## rock salt titanium(IV) carbide (001) [No. 225], film 17.2 angstroms in thickness
GGA-PBEsol results
surface energy γ: 1.88 J/m2
experiment: TiC (Fm-3m): mean surface energy = 1.19 J/m² (face)

## BaZnAsF [P4/nmm], (100) surface, 8.4 Å film
r2SCAN+rVV10 results
remark: doubtful: it includes the strain energy of another functional's geometry
surface energy γ: 0.78 J/m2